Computed values

[MACE-MPA-0 (machine-learned potential)] CuAsTe3 [Cmc2_1, orthorhombic]: enthalpy of formation = -0.02 eV/atom
[PET-MAD-S 1.6 (machine-learned potential)] Sc2Pd6B [Fm-3m, cubic]: Hill-averaged shear modulus GH = 41.87 GPa, modulus of elasticity (Hill average) = 113.6 GPa, second-order elastic constant C11 = 198.9 GPa, second-order elastic constant C12 = 99.38 GPa, second-order elastic constant C44 = 37.31 GPa, Hill-averaged Poisson ratio = 0.357
[r2SCAN] VNi2 [I4/mmm, tetragonal]: bulk modulus K = 231 GPa
[HISS] TaCoSe5 [Cmcm], +2.25% uniaxial strain along [100]: average DOS within approximately ±0.4 eV of the Fermi level = 0.324 states/eV per atom
[PET-OMat-S (machine-learned potential)] Cu4InSn2Sb [I4/mmm, tetragonal]: lowest ω_opt(Γ) (< 0 if imaginary) = -69.83 cm⁻¹
[LAK] CuPt2AgAl4 [Cmmm, orthorhombic], same cell size and shape as CuPt2NiAl4: average DOS within approximately ±0.2 eV of the Fermi level = 0.210 states/eV per atom
[MACE-MPA-0 (machine-learned potential)] YSc2SnC [P4/mmm]: enthalpy of formation = -0.75 eV/atom
[rVV10] C8H18N2Se4 [C2/m, monoclinic], same cell size and shape as C8H18N2S4: average electron effective mass = 1.41 m_0
[BEEF-vdW] Sc5AlTe4 [I4/m], at 0.5 GPa: V/N = 25.3 Å3/atom
[HSE12s] Ti2Cu3Ru [Cmmm]: average DOS within approximately ±0.2 eV of the Fermi level = 0.599 states/eV per atom
[r2SCAN] WPdNi2Ge2 [P4mm, tetragonal], [110], [001] shear strain component = +1.12%: average DOS within approximately ±0.2 eV of the Fermi level = 0.750 states/eV per atom, strain-induced change in total energy = 0.285 meV per atom, tangential stress = 0.604 GPa
[MS-PBEl] Y3Fe2Co6Ni [R-3m, rhombohedral]: average DOS within approximately ±0.4 eV of the Fermi level = 0.748 states/eV per atom, spin polarization ratio near the Fermi energy = -43.12 %, max. atomic spin moment ms = 2.659 μB
[PET-OMat-S (machine-learned potential)] ScGa2InN4 [Pmm2, orthorhombic]: V/N = 13.5 Å3/atom
[LDA] Ag3In2 [P-3m1]: V/N = 20.0 Å3/atom
[HSE06+D3(BJ)] gamma-SeO2: calculated direct gap Eg,dir = 5.262 eV
[mBEEF] SnO [Cmce]: mh* (harmonic average over directions) = 0.789 m_0